First-principles data

Sr8AgIn2 (C2/m) by r²SCAN => Sr 4d partial density of states at the Fermi level per eV per Sr atom 0.45, Ag 4d partial density of states at the Fermi level per eV per Ag atom 0.012, In 5s partial density of states at the Fermi level per eV per In atom 0.010, In 5p partial density of states at the Fermi level per eV per In atom 0.53